Calculated properties

compound  functional  remark  result
ZrSSe/SiH bilayer  r2SCAN+rVV10 with HSE06 band edges  unreliable, as it has next to no gap  conduction band offset ΔEc (positive if lower in SiH) -2.295 eV
PtSeTe on WS2  r2SCAN+rVV10 with HSE06 band edges  -  conduction band offset ΔEc (positive if lower in WS2) 0.042 eV
Mo0.5W0.5Se2/GaS bilayer  r2SCAN+rVV10 with HSE06 band edges  -  conduction band offset ΔEc (positive if lower in GaS) -0.163 eV
PtSe2/TiNBr bilayer  r2SCAN+rVV10 with HSE06 band edges  -  conduction band offset ΔEc (positive if lower in TiNBr) 1.241 eV
ZrSeS/Mo0.25W0.75Se2 bilayer  r2SCAN+rVV10 with HSE06 band edges  -  conduction band offset ΔEc (positive if lower in Mo0.25W0.75Se2) -1.216 eV
SnSb2Te4/PtTe2 bilayer  r2SCAN+rVV10 with HSE06 band edges  -  conduction band offset ΔEc (positive if lower in PtTe2) -0.466 eV
Cu2WS4/WTe2 bilayer  r2SCAN+rVV10 with HSE06 band edges  -  conduction band offset ΔEc (positive if lower in WTe2) -0.206 eV
TiNBr/arsenene bilayer  r2SCAN+rVV10 with HSE06 band edges  unreliable, as it has next to no gap  conduction band offset ΔEc (positive if lower in arsenene) -1.510 eV
MoSTe/WSeTe bilayer  r2SCAN+rVV10 with HSE06 band edges  -  conduction band offset ΔEc (positive if lower in WSeTe) -0.084 eV
WSTe/ZrS2 bilayer  r2SCAN+rVV10 with HSE06 band edges  unreliable, as it has next to no gap  conduction band offset ΔEc (positive if lower in ZrS2) 1.446 eV
WSeTe/PdS2 bilayer  r2SCAN+rVV10 with HSE06 band edges  -  conduction band offset ΔEc (positive if lower in PdS2) 0.756 eV
PtTe2 on WSSe  r2SCAN+rVV10 with HSE06 band edges  -  conduction band offset ΔEc (positive if lower in WSSe) -0.579 eV
ZrSSe on SnSe2  r2SCAN+rVV10 with HSE06 band edges  -  conduction band offset ΔEc (positive if lower in SnSe2) 0.126 eV
PtTeS/Mo0.75W0.25S2 bilayer  r2SCAN+rVV10 with HSE06 band edges  -  conduction band offset ΔEc (positive if lower in Mo0.75W0.25S2) -1.116 eV
Sb2Te2Se/InSe bilayer  r2SCAN+rVV10 with HSE06 band edges  -  conduction band offset ΔEc (positive if lower in InSe) -0.411 eV
SnSe2/HfNBr bilayer  r2SCAN+rVV10 with HSE06 band edges  -  conduction band offset ΔEc (positive if lower in HfNBr) -1.036 eV